Formula & Functional & Remark & Result \\
\hline
Mo(NH$_2$)I* rearrangement to Mo(HI)(NH)* over Mo/N-terminated β-Mo$_2$N(001) & RPBE//rev-vdW-DF2 & this method puts whole depositions too far uphill; the program warned about an electronic state & ΔE of reaction with adsorbates at infinite separation 2.41 eV \\
gas-phase dissociation ZnMe(OSiH3)⁻ → Zn(OSiH3) + CH3⁻ & ωB97M-V//ωB97X-D3(BJ) & not checked against measurements & ΔE of dissociation at 0 K 3.34 eV \\